Formula	Case	Theory	Remark	Result
gaseous Nb(O)H2⁻	triplet, anion of: dihydridooxoniobium	ωB97X-D3(BJ)	-	Hirshfeld atomic charge of Nb 0.13 e; Hirshfeld atomic charge of O -0.54 e; Hirshfeld charge per H atom -0.29 e; unpaired spin population on niobium from Hirshfeld analysis 1.96; unpaired spin population on oxygen from Hirshfeld analysis -0.02; Hirshfeld spin density on each hydrogen atom 0.03
gaseous NbCl4(SMe)⁺	doublet, cation of: tetrachloro(methanethiolato)niobium	ωB97X-D3(BJ)	-	Hirshfeld atomic charge of Nb 0.77 e; least positive chlorine partial atomic charge (Hirshfeld) -0.03 e; highest Hirshfeld charge on any Cl atom -0.01 e; Hirshfeld charge on the methanethiolato ligand 0.33 e; unpaired spin population on niobium from Hirshfeld analysis 0.01; min. Hirshfeld spin on one Cl atom 0.01
gaseous NbF5(OH2)⁻	doublet, anion of: aquapentafluoroniobium	ωB97X-D3(BJ)	-	Hirshfeld atomic charge of Nb 0.73 e; least positive fluorine partial atomic charge (Hirshfeld) -0.40 e; highest Hirshfeld charge on any F atom -0.32 e; Hirshfeld charge on the aqua ligand 0.07 e; unpaired spin population on niobium from Hirshfeld analysis 0.82; min. Hirshfeld spin on one F atom 0.00
gaseous NbO(OH)	name: hydroxooxoniobium	ωB97X-D3(BJ)	-	Hirshfeld atomic charge of Nb 0.66 e; Hirshfeld charge on the terminal O atom bonded to the central Nb -0.43 e; hydroxo ligand Hirshfeld charge q(OH) -0.22 e; unpaired spin population on niobium from Hirshfeld analysis 1.95; integrated spin density on the monoatomic O ligand of the central Nb (Hirshfeld partitioning) 0.00; Hirshfeld spin on the coordinated OH group 0.05
gaseous NbCl5(CO)	name: carbonylpentachloroniobium	ωB97X-D3(BJ)	-	Hirshfeld atomic charge of Nb 0.70 e; least positive chlorine partial atomic charge (Hirshfeld) -0.18 e; highest Hirshfeld charge on any Cl atom -0.10 e; total Hirshfeld charge of the carbon monoxide ligand 0.11 e
gaseous NbOF2	name: difluorooxoniobium	ωB97X-D3(BJ)	-	Hirshfeld atomic charge of Nb 0.96 e; Hirshfeld atomic charge of O -0.40 e; Hirshfeld charge per F atom -0.28 e; unpaired spin population on niobium from Hirshfeld analysis 0.97; unpaired spin population on oxygen from Hirshfeld analysis 0.00; Hirshfeld spin density on each fluorine atom 0.01
gaseous NbMe2⁻	quintet, anion of: dimethylniobium	ωB97X-D3(BJ)	a ground state's spin is unsure	Hirshfeld atomic charge of Nb -0.14 e; Hirshfeld charge q(CH3) of each methyl ligand -0.43 e; unpaired spin population on niobium from Hirshfeld analysis 3.73; Hirshfeld spin population on each methyl ligand 0.14
gaseous Nb(SH)5⁻	doublet, anion of: pentakis(sulfanyl)niobium	ωB97X-D3(BJ)	-	Hirshfeld atomic charge of Nb 0.44 e; least positive Hirshfeld charge on one sulfanyl ligand -0.31 e; most positive Hirshfeld charge on one sulfanyl ligand -0.25 e; unpaired spin population on niobium from Hirshfeld analysis 0.82; lowest Hirshfeld spin population on one sulfanyl ligand 0.00; highest Hirshfeld spin population on one sulfanyl ligand 0.05
gaseous NbO(NH2)2	name: diamidooxoniobium	ωB97X-D3(BJ)	-	Hirshfeld atomic charge of Nb 0.76 e; Hirshfeld atomic charge of O -0.44 e; Hirshfeld charge per amido ligand -0.16 e; unpaired spin population on niobium from Hirshfeld analysis 0.98; unpaired spin population on oxygen from Hirshfeld analysis 0.00; ρ_spin(Hirshfeld) per NH₂ ligand 0.01
gaseous NbI3⁻	quartet, anion of: niobium triiodide	ωB97X-D3(BJ)	-	Hirshfeld atomic charge of Nb 0.13 e; Hirshfeld charge per I atom -0.38 e; unpaired spin population on niobium from Hirshfeld analysis 2.68; Hirshfeld spin density on each iodine atom 0.11
gaseous NbI4⁻	triplet, anion of: niobium tetraiodide	ωB97X-D3(BJ)	-	Hirshfeld atomic charge of Nb 0.28 e; Hirshfeld charge per I atom -0.32 e; unpaired spin population on niobium from Hirshfeld analysis 1.62; Hirshfeld spin density on each iodine atom 0.10
gaseous NbF3⁺	doublet, cation of: niobium trifluoride	ωB97X-D3(BJ)	-	Hirshfeld atomic charge of Nb 1.40 e; Hirshfeld charge per F atom -0.13 e; unpaired spin population on niobium from Hirshfeld analysis 0.96; Hirshfeld spin density on each fluorine atom 0.01